Calculated properties

According to r2SCAN meta-GGA, Mg2ZnSSe2 (space group I-4m2, No. 119) has a volume of 23.9 Å3/atom. At the r2SCAN meta-GGA level, VNbCN (space group P3m1, No. 156) (+1.5% (0001) biaxial strain) shows a volume of 10.1 Å3/atom. At the DFT (PBEsol) level, Sn2GeSiO8 (space group Pm) shows a volume of 10.4 Å3/atom. At the r2SCAN meta-GGA level, Ta2NbN3 (space group P3) shows a volume of 11.4 Å3/atom. At the r2SCAN meta-GGA level, ordered Zn2Sn0.5Si0.5O4 (space group I-4, No. 82) shows a volume of 12.4 Å3/atom. According to PBE+D3(BJ), MoReSe4 (space group P21/m) has a volume of 20.0 Å3/atom. According to DFT (PBEsol), Ta2TiVC4 (space group C2/m, No. 12) (uniaxial strain ∥ [010]: -1.2%) has a volume of 10.2 Å3/atom. At the DFT (PBEsol) level, In2GaAs3 (space group I-4m2) (+1.5% biaxial strain in the (001) plane) shows a volume of 26.7 Å3/atom.